DFT results

## tetragonal Ta2Pd (I4/mcm)
DFT (PBEsol) results
electronic density of states near the Fermi level (within about 0.2 eV): 0.957 states/eV per atom
polycrystalline shear modulus in the Voigt-Reuss-Hill approximation: 70.29 GPa
modulus of elasticity (Hill average): 191.3 GPa
direction-averaged ω_p: 3.671 eV
ħω_p,ab: 3.265 eV
Drude plasma energy ħω_p along the c axis: 4.372 eV

## B20 NiSi (P213), +1.2% uniaxial strain along [111]
HSE06 hybrid DFT results
electronic density of states near the Fermi level (within about 0.2 eV): 0.248 states/eV per atom
E(ε) − E(0): 1.118 meV atom⁻¹
uniaxial normal stress (compression negative): 2.455 GPa

## cubic CrAl (Pm-3m)
LDA+SOC results
remark: not the ground state
electronic density of states near the Fermi level (within about 0.2 eV): 0.727 states/eV per atom
largest local spin magnetic moment μ_spin: 2.428 μ_B
maximum absolute site-resolved orbital moment m_orb: 0.002 μ_B

## rhombohedral Ga5N2PAs2 (R3m)
r2SCAN-L results
electronic density of states near the Fermi level (within about 0.2 eV): 0.060 states/eV per atom

## Zr2InAl (Cmmm)
HSE06 hybrid DFT results
electronic density of states near the Fermi level (within about 0.2 eV): 0.501 states/eV per atom
mean Fermi velocity ⟨v_F⟩: 5.356 10⁵ m/s

## tetragonal BaZnGa3 (I-4m2)
vdW-DF2 results
electronic density of states near the Fermi level (within about 0.2 eV): 0.433 states/eV per atom

## cubic Cs2NaCaF6 (Fm-3m), at 6 GPa
vdW-DF2 results
electronic density of states near the Fermi level (within about 0.2 eV): 1.981 states/eV per atom

## Sr2AgAuCo2Si4 (C222)
DFT-LDA results
electronic density of states near the Fermi level (within about 0.2 eV): 0.768 states/eV per atom
spin polarisation near the Fermi level: -23.48 %
largest local spin magnetic moment μ_spin: 0.838 μ_B

## TiPt2S2Se4 (P3m1), at 2 GPa
r2SCAN+D3(BJ) results
electronic density of states near the Fermi level (within about 0.2 eV): 0.196 states/eV per atom

## L12 TiCo3
DFT (PBEsol) results
electronic density of states near the Fermi level (within about 0.2 eV): 1.331 states/eV per atom
mean Fermi velocity ⟨v_F⟩: 2.302 10⁵ m/s
spin polarisation near the Fermi level: -42.51 %
largest local spin magnetic moment μ_spin: 0.948 μ_B

## orthorhombic Ca2Ga3 (Immm)
SOGGA results
electronic density of states near the Fermi level (within about 0.2 eV): 0.564 states/eV per atom

## cubic LaYCuZn (F-43m), same cell size and shape as LaYAgZn
DFT-LDA results
electronic density of states near the Fermi level (within about 0.2 eV): 1.006 states/eV per atom
mean Fermi velocity ⟨v_F⟩: 3.166 10⁵ m/s